First-principles data

At the r2SCAN+rVV10 shifted to the HSE06 gap level, monoclinic BiSb3Te6 [#11] shows a calculated absorption edge offset above E_g of 0.27 eV, a photon energy at which the direct absorption coefficient reaches 10 μm⁻¹ of 1.24 eV, an α_direct at λ = 589 nm of 63 per μm and an ideal solar cell efficiency η (thickness L = 0.5 μm, direct absorption) of 16.3 %.
According to r2SCAN+rVV10 shifted to the HSE06 gap, monoclinic lithium yttrium plutonium telluride Li2YPuTe4 [#10] has a calculated absorption edge offset above E_g of 0.13 eV, a photon energy at which the direct absorption coefficient reaches 10 μm⁻¹ of 2.38 eV, an α_direct at λ = 589 nm of 3.2 per μm and an ideal solar cell efficiency η (thickness L = 0.5 μm, direct absorption) of 26.5 %.